Simulation summary

According to harmonic transition-state theory on rev-vdW-DF2, MoHI<sub>3</sub>(a) → MoI<sub>3</sub>(a) + H(a) on the Mo(110) facet (remark: this method missed its lab check on barriers; a bond is so stretched that an adsorbate may be little more than its pieces) has a log10 of the reverse rate constant in s⁻¹ at 300 °C, per site at unit coverages of 9.6.

At the harmonic transition-state theory on RPBE//rev-vdW-DF2 level, PF<sub>3</sub>(ads) → PF<sub>2</sub>(ads) + F(ads) on hexagonal MoSi<sub>2</sub>(10-11) (Si termination) (remark: the surface itself rearranges) shows a log10 of the reverse rate constant in s⁻¹ at 300 °C, per site at unit coverages of 1.7.